Simulation summary

PET-OMat-S (machine-learned potential) run on chalcopyrite AgInSe₂ (I-42d, tetragonal) finished: formation energy per atom = -0.4 eV per atom [expt.: formation enthalpy = -241.8 kJ/mol, or -0.6265 eV/atom]
PET-OMAD-S (machine-learned potential) run on SnGeSSe (R3m, rhombohedral) finished: formation energy per atom = -0.4 eV per atom
DFT-PBEsol run on Mg₂In₂Br₅Cl (I4/mmm, tetragonal) finished: formation energy per atom = -1.2 eV per atom
DFT-PBEsol run on YNi4Si (Cmmm) finished: formation energy per atom = -0.6 eV per atom
PET-OMat-S (machine-learned potential) run on CsIrSe₂ (R3m, rhombohedral) finished: formation energy per atom = -0.6 eV per atom
mBEEF run on Ba₃GeS₄O (R3m, rhombohedral) finished: formation energy per atom = -2.0 eV per atom
r2SCAN+rVV10 run on Ti₄TaRh₃ (P4/mmm, tetragonal) finished: formation energy per atom = -0.6 eV per atom
DFT (LDA) run on YPt₂Al₃ (P6/mmm, hexagonal) finished: formation energy per atom = -1.0 eV per atom
MS1 run on MgSn₂ (R-3m, rhombohedral) finished: formation energy per atom = -0.1 eV per atom
DFT-HSE06 run on Y₄CNO₂ (I4/mmm, tetragonal) (remark: doubtful: it includes the strain energy of another functional's geometry) finished: formation energy per atom = -2.2 eV per atom
BEEF-vdW run on WMoTiC₃ (P-6, hexagonal) finished: formation energy per atom = -0.1 eV per atom
r2SCAN+D3(BJ)+SOC run on stannite Ag₂ZnSnS₄ finished: formation energy per atom = -0.5 eV per atom